Within CCSD(T)//ωB97X-D3(BJ), the gas-phase protolysis SiH(CH3)3 + HI → SiHI(CH3)2 + CH4 is found to have a H(products) − H(reactants) at 298 K of -93.4 kJ mol⁻¹.